First-principles data

crystal, space group, system, theory, remark, result
"crystal of AlSb grown at anion share 0.5 and a temperature of 680 °C, with zinc doping of 10^18.7 per cm³", -, -, our DFT code (r2SCAN), "in holes, at the solubility limit", base-10 logarithm of the doping limit per cm³ 20.25
Th₃WN₆, "P1, #1", -, DFT-r2SCAN, -, E_form -1.4 eV/atom
Na3FeO4, I-42m, -, r2SCAN+U, -, E_form -1.5 eV/atom
K₂Au₂ZrTe₄, "C2/m, #12", -, DFT-HSE06, -, calculated bandgap 0.0 eV
Nb2In2C, R-3m, (0001) surface, RPBE, -, "Ea(H₂(g) dissociative adsorption, RPBE) 1.02 eV; transition-state energy ETS for dissociative adsorption of H₂ with the RPBE functional 1.02 eV; E_ads(dissociated H₂, adjacent fragments, RPBE) 0.34 eV"
KLa₅In₂N₂, "Pmma, #51", -, DFT-PBE, -, mass density 5.84 g/cm3; formation energy with respect to competing phases 97 meV/atom; E_coh 4.43 eV/atom; D(EF) 0.59 per eV per atom
SrAl2H2, P-3m1, -, r2SCAN+rVV10, -, net magnetization 0.0 Bohr magnetons per atom
Hf2Tl3C, P-3m1, (0001) surface, r2SCAN+rVV10, -, surface energy σ 0.5 J/m^2
Nb₃ICl₆, "I4/mmm, #139", -, r2SCAN+rVV10, -, net magnetization 0.0 Bohr magnetons per atom
"InAs with a GaAs content of 47% and magnesium doping of 10^19.3 cm⁻³, for a growth temperature of 500 °C and an anion share of 1", -, -, VASP (PBEsol with hybrid band edges), "in holes, at the solubility limit", base-10 logarithm of the doping limit per cm³ 18.07
Gd₂Ni₂Pb, "Cmmm, #65", -, DFT-r2SCAN, -, E_form -0.5 eV/atom
AuCl, "I4₁/amd, #141", -, DFT-HSE06, -, "calculated smallest direct band-gap energy Eg,dir 2.14 eV"